Simulation summary

Compound	System	Theory	Remark	Binding energy (positive if bound) relative to interstitial F 5.5 Å into the amorphous Al2O3, Fermi level at the CBM of amorphous HfO2 [eV]
O vacancy with added F near the amorphous HfO2/amorphous Al2O3 interface	5.0 Å into the amorphous Al2O3 from interface 1	HSE06	one site in one model; not checked against measurements	-1.65